| Crystal | Space group | Theory | Bulk elastic modulus [GPa] |
|---|---|---|---|
| BiNbSe2 | R-3m | DFT-r2SCAN | 66 |
| Mg3AuZn2 | Cmmm | DFT-r2SCAN | 67 |
| MoCo5 | P-62m | DFT-r2SCAN | 222 |
| EuPdGe | P21/c | DFT-r2SCAN | 56 |
| Zr5Si2Sb | I4/mcm | DFT-r2SCAN | 127 |
| La2NiCuGe4 | Amm2 | DFT-r2SCAN | 95 |
| Na2Te2O5 | C2/c | DFT-r2SCAN | 34 |
| ZrTa2Rh | P4mm | DFT-r2SCAN | 187 |
| Y4In3Ga | Pmm2 | DFT-r2SCAN | 64 |
| Sc3Mg2Cu | P4/mmm | DFT-r2SCAN | 58 |
| Ti3MoRh | Cmcm | DFT-r2SCAN | 140 |
| ScZrNi | Pnma | DFT-r2SCAN | 101 |
| Ca3MnO4 | C2/m | r2SCAN+U | 125 |
| Ca2Ni3CuAs4 | P-4m2 | DFT-r2SCAN | 104 |
| Ba8RhAu3 | C222 | DFT-r2SCAN | 14 |
| Pd2Pt3Zn4 | P-3m1 | DFT-r2SCAN | 183 |
| CaLa2Ni2 | Cmmm | DFT-r2SCAN | 37 |
| Ca2WMoO6 | C2/m | r2SCAN+U | 175 |
| La2Fe2Si2B | C2/m | DFT-r2SCAN | 74 |
| EuCu5In | R-3m | DFT-r2SCAN | 97 |
| ScRh6As4 | P-6m2 | DFT-r2SCAN | 198 |
| V3Mn8Ga | P3m1 | DFT-r2SCAN | 74 |
| FePt4Ag | P4/mmm | DFT-r2SCAN | 214 |
| RaIF | P4/nmm | r2SCAN+rVV10 | 35 |